- OsGe2 (C2/m): r²SCAN atomic volume 15.7 Å³ per atom
- half-Heusler MnCoSb (F-43m), no spin: r²SCAN atomic volume 15.2 Å³ per atom
- YBiO3 (R3c): r2SCAN+rVV10 atomic volume 15.5 Å³ per atom
- arsenic diiodide (P-1): r2SCAN+rVV10 magnetic moment per atom 0.00 μB/atom